Calculated properties

Crystal  System  Functional  Remark  Result
the aqueous cleavage of the Si-O bond of Si(OH)3-OSi(OH)3 (a cluster model of SiO2) by HF  2 further explicit waters, etchant at 1 mol/L, associative path  DLPNO-CCSD(T)/CBS//B3LYP-D4 plus ωB97M-V/SMD solvation  this method missed its lab check; in ωB97M-V/SMD it lies below a neighboring minimum, so is no barrier from that side  ΔG of TS2 vs. separated reactants (H transfer, 25 °C) 47.8 kJ mol⁻¹
Si–Cl bond cleavage by F⁻ in Si(SiH3)3–Cl (a cluster model of halogen-etched silicon) in aqueous solution  6 further explicit waters, etchant at 1 mol/L, associative path  LC-ωPBE-D3(BJ)/SMD//B3LYP-D4  this method missed its lab check; no saddle was found, so a constrained structure stands in for it  free energy of the second transition state (Si–Cl bond breaking) relative to the isolated reactants at 25 °C -16.0 kJ mol⁻¹
the aqueous oxidation of the Ga-P bond of Ga(OH)2(H2O)-PH2 (a cluster model of GaP) by Br2  3 further explicit waters, etchant at 1 mol/L, multistep oxidation  ωB97M-V/C-PCM//B3LYP-D4  this method missed its lab check; no saddle was found, so a constrained structure stands in for it; includes the metal's uptake of water; the metal may hold too few waters  free energy of the second transition state (Ga–P bond breaking) relative to the isolated reactants at 25 °C -165.3 kJ mol⁻¹
Ge–O bond cleavage in GeH(SiH3)2-OH (a cluster model of SiGe) by HF in aqueous solution  3 further explicit waters, etchant at 1 mol/L, associative path  PBE0-D3(BJ)/SMD//B3LYP-D4  this method missed its lab check; no saddle was found, so a constrained structure stands in for it  free energy of the second transition state (Ge–O bond breaking) relative to the isolated reactants at 25 °C 25.0 kJ mol⁻¹